Calculated properties

L12 Ni3Pt (Pm-3m)
functional: AM05
C44: 147.0 GPa
largest single-site spin moment (m_max): 0.666 Bohr magnetons

Nd2O2Te (P-3m1)
functional: MACE-MPA-0 (machine-learned potential)
C44: 48.48 GPa
Poisson's ratio (Voigt–Reuss–Hill average): 0.271
v_L (polycrystal): 4.395 km s⁻¹
polycrystalline shear wave velocity: 2.464 km s⁻¹
Θ_D (elastic): 294.0 K

ZnAl2HfO6 (P-3m1)
functional: MACE-MPA-0+D3(BJ) (machine-learned potential)
C44: 53.22 GPa
Poisson's ratio (Voigt–Reuss–Hill average): 0.269

trigonal GaInPSb (P3m1, trigonal)
functional: DFT (PBE)
C44: 22.96 GPa

tetragonal GeSi7 (I-42m, tetragonal)
functional: PET-MAD-S 1.6 (machine-learned potential)
C44: 66.84 GPa
Poisson's ratio (Voigt–Reuss–Hill average): 0.237
theoretical Vickers hardness (H_v, empirical model): 8.165 GPa
v_L (polycrystal): 7.581 km s⁻¹
polycrystalline shear wave velocity: 4.450 km s⁻¹
Θ_D (elastic): 536.9 K

tetragonal Ni3Co4Cu (P-4m2, tetragonal)
functional: PET-OMat-S (machine-learned potential)
C44: 128.9 GPa
Poisson's ratio (Voigt–Reuss–Hill average): 0.292
v_L (polycrystal): 5.717 km s⁻¹
polycrystalline shear wave velocity: 3.096 km s⁻¹
Θ_D (elastic): 463.6 K

tetragonal Zr2SrBaO6 (P4/mmm, tetragonal)
functional: SevenNet-l3i5 (machine-learned potential)
C44: 70.38 GPa
Poisson's ratio (Voigt–Reuss–Hill average): 0.261
v_L (polycrystal): 6.922 km s⁻¹
polycrystalline shear wave velocity: 3.937 km s⁻¹
Θ_D (elastic): 527.2 K

tetragonal Ga2InAs3 (I-4m2, tetragonal)
functional: PET-OMat-S (machine-learned potential)
C44: 39.97 GPa
Poisson's ratio (Voigt–Reuss–Hill average): 0.262
theoretical Vickers hardness (H_v, empirical model): 4.703 GPa
v_L (polycrystal): 4.330 km s⁻¹
polycrystalline shear wave velocity: 2.458 km s⁻¹
Θ_D (elastic): 275.6 K

gold (Au)
functional: RPBE
C44: 33.44 GPa
lab value: C44 42 GPa (cubic, single crystal, 296.5 K)

tetragonal MoWS6 (P4/mmm, tetragonal)
functional: PET-OMAD-S (machine-learned potential)
C44: 15.81 GPa
Poisson's ratio (Voigt–Reuss–Hill average): 0.342
v_L (polycrystal): 6.002 km s⁻¹
polycrystalline shear wave velocity: 2.939 km s⁻¹
Θ_D (elastic): 336.4 K

trigonal TiSiC2 (P3m1, trigonal)
functional: SevenNet-l3i5 (machine-learned potential)
C44: 34.00 GPa
Poisson's ratio (Voigt–Reuss–Hill average): 0.351
v_L (polycrystal): 8.299 km s⁻¹
polycrystalline shear wave velocity: 3.978 km s⁻¹
Θ_D (elastic): 585.7 K

tetragonal Cr3Ta3N4 (P4mm, tetragonal)
functional: PET-OMat-S (machine-learned potential)
C44: 90.58 GPa
Poisson's ratio (Voigt–Reuss–Hill average): 0.289
v_L (polycrystal): 6.342 km s⁻¹
polycrystalline shear wave velocity: 3.452 km s⁻¹
Θ_D (elastic): 519.1 K